DFT results

Within r2SCAN+rVV10 with HSE06 band edges, the orthorhombic ScAlN₂(010) [wurtzite (10-10)]/cuprite Cu₂O(110) heterojunction is found to have a valence band offset ΔE_v (positive if lower in Cu₂O) of -0.34 eV and a conduction band offset ΔE_c (positive if lower in Cu₂O) of 1.92 eV.